r2SCAN+U gives Mg2Mn2Ta2O9 (magnesium manganese tantalum oxide) [P-3c1] a net magnetization of 0.00 μ_B/atom.